| Compound | Case | Theory | Multiplicity of the most stable spin state |
|---|---|---|---|
| gaseous Al(OAc) | name: (acetato)aluminium | ωB97M-V//ωB97X-D3(BJ) | 1 |